Calculated properties

At the r2SCAN meta-GGA level, Sn12Pt4Ba [Im-3, #204] shows a bulk modulus B of 83 GPa. According to r2SCAN meta-GGA, Ca2Rh4InSb3 [P-4m2] has a bulk modulus B of 109 GPa. At the r2SCAN meta-GGA level, SrPt2In2 [C2/m] shows a bulk modulus B of 74 GPa. At the r2SCAN meta-GGA level, Ga5PdLa [P4/mmm, #123] shows a bulk modulus B of 78 GPa. According to r2SCAN meta-GGA, Mn3Cr [P4/mmm, #123] has a bulk modulus B of 82 GPa. At the r2SCAN+rVV10 level, ZnLa3O [Cmcm, #63] shows a bulk modulus B of 58 GPa. According to r2SCAN meta-GGA, YPdF6 [P-1] has a bulk modulus B of 19 GPa. At the r2SCAN meta-GGA level, Ga2Zn2Ag7 [Imm2, #44] shows a bulk modulus B of 97 GPa.